Computed values

TiTa3B8 [P6/mmm, no. 191] / DFT (r2SCAN) / electrons per atom (filled shells, Ti 3d) 2.9 / band centre from the Fermi level (filled shells, Ti 3d) -3.68 eV / electrons per atom (filled shells, Ta 5d) 4.0 / band centre from the Fermi level (filled shells, Ta 5d) -5.05 eV / electrons per atom (filled shells, B 2p) 2.5 / band centre from the Fermi level (filled shells, B 2p) -6.57 eV